According to a mean-field microkinetic model on optB88-vdW//rev-vdW-DF2 (worse than guessing on published processes), Ni grown on Ni(111) by thermal ALD with NiCp(NO) as the precursor and O$_2$ as the co-reactant (doses: 10 Pa for 2 s then 100 Pa for 10 s, with 5 s purges) (remark: this model missed its lab check; the growth of metal is probably false, as such processes give oxides; the model has no sink for the precursor's carbon, so any that stays limits growth; no sign that the precursor is stable; saturation is unsure, as dense layers rebuild the surface) has an upper temperature limit of the ALD window (scanned from 50 to 400 °C) of 400 °C.
At the level of a mean-field microkinetic model on optB88-vdW//rev-vdW-DF2 (worse than guessing on published processes), Ir thermal ALD on Ir(111) with IrH(CO)$_4$ as the precursor and O$_2$ as the co-reactant (doses: 10 Pa for 2 s then 100 Pa for 10 s, with 5 s purges) (remark: this model missed its lab check; the model has no sink for the precursor's carbon, so any that stays limits growth; no sign that the precursor is stable) shows an upper temperature limit of the ALD window (scanned from 50 to 400 °C) of 50 °C.
According to a mean-field microkinetic model on r2SCAN+rVV10//rev-vdW-DF2 (worse than guessing on published processes), thermal atomic layer deposition of copper on Cu(111) from copper acetylacetonate (Cu(acac)2) and H$_2$ (doses: 10 Pa for 2 s then 100 Pa for 10 s, with 5 s purges, acac: acetylacetonate) (remark: this model missed its lab check; the precursor already loosens a ligand as it lands; the model has no sink for the precursor's carbon, so any that stays limits growth; no sign that the precursor is stable; the window has gaps) has an upper temperature limit of the ALD window (scanned from 50 to 400 °C) of 400 °C.